Simulation summary

crystal	symmetry	case	theory	remark	result
Ti-Nb-Mo compound TiNbMo₅	Fmm2	-	HLE17	-	average DOS within approximately ±0.4 eV of the Fermi level 0.921 states/eV per atom
Ti₂Mo₆CN₃	C2	-	DFT (PBEsol)	-	average DOS within approximately ±0.4 eV of the Fermi level 0.481 states/eV per atom
Ta-W-Mo compound Ta₆WMo	I4/mmm	neutral W on the Mo site, 32 atoms/cell	DFT (PBEsol)	-	average DOS within approximately ±0.4 eV of the Fermi level 1.068 states/eV per atom
CoNi3Cu2Al6	P4mm	-	HSE06 hybrid DFT	-	average DOS within approximately ±0.4 eV of the Fermi level 0.225 states/eV per atom; spin polarisation of the electronic states near the Fermi level -6.59 %; maximum local spin moment 1.294 Bohr magnetons
PtAg3	Pm-3m	Ni substituting for Pt, 1 in 8	HSE12s	-	average DOS within approximately ±0.4 eV of the Fermi level 0.242 states/eV per atom
Ca4Ag3Bi	R-3m	-	HISS	-	average DOS within approximately ±0.4 eV of the Fermi level 0.400 states/eV per atom; polycrystalline shear modulus in the Voigt-Reuss-Hill approximation 16.27 GPa; isotropic Young's modulus in the Voigt–Reuss–Hill (VRH) scheme 41.95 GPa; C11 62.19 GPa; C12 27.99 GPa; C13 20.85 GPa
Sc2Se	P-3m1	neutral Sc interstitial, 27-atom cell	v2-sregTM	doubtful: a label or description may not fit the structure that was computed	average DOS within approximately ±0.4 eV of the Fermi level 0.997 states/eV per atom
Sr₃Pd₆Bi₂Sb (strontium palladium bismuth antimonide)	P3̄m1	-	HSE12s	-	average DOS within approximately ±0.4 eV of the Fermi level 0.268 states/eV per atom
Ta-Mo-Co-Pt compound TaMoCo₄Pt₂	Amm2	-	r²SCAN+rVV10	-	average DOS within approximately ±0.4 eV of the Fermi level 0.552 states/eV per atom; spin polarisation of the electronic states near the Fermi level 8.67 %; maximum local spin moment 1.231 Bohr magnetons
Ba-Zn-Sn compound Ba₃Zn₂Sn₂	C2/m	Al substituting for Zn, substitution level 1/8	r²SCAN+SOC	-	average DOS within approximately ±0.4 eV of the Fermi level 0.576 states/eV per atom
PdAu2Cu4Sn5	P3m1	-	optB88-vdW	-	average DOS within approximately ±0.4 eV of the Fermi level 0.402 states/eV per atom
ZrGa2-type TiAl₂	-	Mo substituting for Al (site 1 of 3), substitution level 1/24	HSE06 hybrid DFT	-	average DOS within approximately ±0.4 eV of the Fermi level 0.369 states/eV per atom